DFT results

| compound | case | theory | remark | adsorption energy with surface reaction, referenced to the gas-phase molecule (exothermic negative) [eV] |
|---|---|---|---|---|
| PhSH adsorbed on bare θ-TaN(0001), ending in Ta | coverage 1.12 per nm², reacted: split into C6H5S (on Ta) and H (on Ta), 1 S-H bond opened | r²SCAN+rVV10 | this method missed its lab check; the surface is metastable, as it has a lower form; other products may be lower | -7.92 |